We ran RPBE//rev-vdW-DF2 on cyclo-[CH2CH2CH2CH2CH2] on Si-terminated CoSi2(111) (remark: the same calculation in rev-vdW-DF2 missed its lab check) and found that its adsorption energy E_ads (negative = bound) is 0.21 eV and its formation energy relative to CH4(g) and H2(g) is 4.31 eV.